Crystal  Space group  Functional  Remark  Formation energy per atom [eV/atom]
InB3N3As  R3m, no. 160  optB88-vdW  -  -0.2
Mo2PdTe3Se3  R3, no. 146  rVV10  doubtful  -0.1